- ScInN2 in R3m: DFT (PBEsol) (remark: without LO-TO splitting) highest zone-center phonon frequency 632 cm-1
- Ta2P3 in P-6m2, constrained to the Mo2P3 lattice: DFT (PBEsol) density of states within about 0.2 eV of the Fermi level 0.524 states/eV per atom, Drude plasma energy (mean over directions) 3.394 eV, Drude plasma energy (in the basal plane) 3.370 eV, Drude plasma energy (along c) 3.440 eV, resistivity times mean free path, ρλ (mean over directions) 19.50 10⁻¹⁶ Ω m², resistivity times mean free path, ρλ (in the basal plane) 19.14 10⁻¹⁶ Ω m²
- Bi2InTe2Se2Cl in Cm: DFT (PBEsol) hole mass (harmonic mean over directions) 0.312 m_e, shear modulus (Hill average) 11.50 GPa, Young's modulus (Hill average) 29.64 GPa, highest zone-centre vibration of the computed cell 181.7 cm⁻¹, Poisson's ratio (Hill average) 0.288, longitudinal speed of sound in a polycrystal 2.323 km/s
- Ti3Mo2 in R-3m, (0001) biaxial strain, ε = -1%: r2SCAN-L volume 16.1 Å³/atom
- Sc2S3 in R-3, 2 GPa: DD-RSH-CAM computed band gap 2.76 eV; vs measured: Sc2S3 (Fddd) at ambient pressure: band gap 2.8 eV
- CdHgZn4Se6 in P3m1: Stillinger-Weber (force field) shear modulus (Hill average) 27.06 GPa, Young's modulus (Hill average) 70.81 GPa, elastic constant C11 109.1 GPa, elastic constant C12 46.64 GPa, elastic constant C13 38.02 GPa, elastic constant C33 93.82 GPa
- NbVMo2 in Fm-3m: DFT-LDA volume 14.8 Å³/atom
- Te2AsPSe in C2/m: DFT-LDA volume 24.5 Å³/atom